{"formula": "TiNbWAl", "sg": "P4mm", "xc": "r2SCAN", "heat of formation [eV per atom]": -0.25}
{"formula": "CsYSTe", "sg": "R3m", "xc": "PET-OMat-S (machine-learned potential)", "heat of formation [eV per atom]": -1.61}
{"formula": "Zr4AlC2Sb", "sg": "P-6m2", "xc": "PBEsol", "heat of formation [eV per atom]": -0.80}
{"formula": "GeSnSSe", "sg": "Cm", "xc": "HSE06", "remark": "doubtful: it relaxed to a cell whose proportions differ from the given one's by over 8%", "heat of formation [eV per atom]": -0.31}
{"formula": "ZrPtCu₂", "sg": "Cmcm", "xc": "rSCAN", "remark": "doubtful: it includes the strain energy of another functional's geometry", "heat of formation [eV per atom]": -0.51}
{"formula": "Ba₆InGaO₁₀", "sg": "I4̄2m", "xc": "WC", "remark": "doubtful: it includes the strain energy of another functional's geometry", "heat of formation [eV per atom]": -2.36}
{"formula": "Hf₂WN₃", "sg": "I4/mmm", "xc": "PBEsol", "heat of formation [eV per atom]": -1.24}
{"formula": "Mg₅Pd", "sg": "P6̄2m", "xc": "optB88-vdW", "heat of formation [eV per atom]": -0.25}
{"formula": "anticotunnite sodium monosulfide", "experimental value": "Na2S (cubic, Fm-3m): formation enthalpy = -372 kJ/mol (298 K)", "xc": "BEEF-vdW", "heat of formation [eV per atom]": -1.12}
{"formula": "La₂CoNiS₆", "sg": "R3̄", "xc": "PBEsol", "heat of formation [eV per atom]": -1.24}
{"formula": "KH₂PO₃S", "sg": "Cm", "xc": "MS0", "heat of formation [eV per atom]": -1.62}
{"formula": "TaIrSn", "sg": "F4̄3m", "xc": "r2SCAN", "heat of formation [eV per atom]": -0.63}
{"formula": "Zr₃BC₃", "sg": "P4/mmm", "xc": "PBEsol", "heat of formation [eV per atom]": -0.80}
{"formula": "CaNb₂Ir₂", "sg": "I4/mmm", "xc": "LDA", "heat of formation [eV per atom]": -0.42}
{"formula": "Cs₂RbBi₃Te₂SSe₃", "sg": "P1", "xc": "LDA", "remark": "doubtful: it includes the strain energy of another functional's geometry", "heat of formation [eV per atom]": -0.71}
{"formula": "InGa3P3Sb", "sg": "R3m", "xc": "r2SCAN", "heat of formation [eV per atom]": -0.35}
{"formula": "Pb2HgSnSe4", "sg": "R-3m", "xc": "PET-OMat-S (machine-learned potential)", "heat of formation [eV per atom]": -0.39}
{"formula": "BaSr2SnO", "sg": "P4/mmm", "xc": "PBEsol", "heat of formation [eV per atom]": -1.54}
{"formula": "SrLaPt₂Sb₂", "sg": "P3̄m1", "xc": "OFR2", "heat of formation [eV per atom]": -1.15}
{"formula": "Ca2FeO2F2", "sg": "I4/mmm", "xc": "r2SCAN+rVV10", "heat of formation [eV per atom]": -3.12}
{"formula": "Cd2Mg2S3Se", "sg": "Pmm2", "xc": "r2SCAN", "heat of formation [eV per atom]": -1.21}
{"formula": "Ba₂SrCaC₄O₁₂", "sg": "Pm", "xc": "r2SCAN", "heat of formation [eV per atom]": -2.46}
{"formula": "InH3", "sg": "Immm", "xc": "RPA@r2SCAN", "heat of formation [eV per atom]": 0.47}
{"formula": "molybdenum boron carbide", "sg": "Amm2", "xc": "r2SCAN", "heat of formation [eV per atom]": 0.08}
{"formula": "CaAuAg₃", "sg": "I4mm", "xc": "r2SCAN", "heat of formation [eV per atom]": -0.27}
{"formula": "Cs2Ag2HfSeS3", "sg": "P1", "xc": "r2SCAN", "heat of formation [eV per atom]": -1.23}
{"formula": "Sn2Pb2S3Se", "sg": "Pmmm", "xc": "PET-OMat-S (machine-learned potential)", "heat of formation [eV per atom]": -0.48}
{"formula": "L12 MnPd₃", "xc": "RPA@PBEsol", "remark": "doubtful: it includes the strain energy of another functional's geometry", "heat of formation [eV per atom]": -0.32}
{"formula": "IrPd", "sg": "P4/mmm", "xc": "RPA@r2SCAN", "heat of formation [eV per atom]": 0.18}
{"formula": "SrIr₃B₂", "sg": "P6/mmm", "xc": "PET-OMat-S (machine-learned potential)", "heat of formation [eV per atom]": -0.49}
{"formula": "Zr₃Co₄Ge₄", "sg": "Immm", "xc": "PET-OMat-S (machine-learned potential)", "heat of formation [eV per atom]": -0.65}
{"formula": "Cs₂KI₃", "sg": "P3̄m1", "xc": "rSCAN", "remark": "doubtful: it includes the strain energy of another functional's geometry", "heat of formation [eV per atom]": -1.83}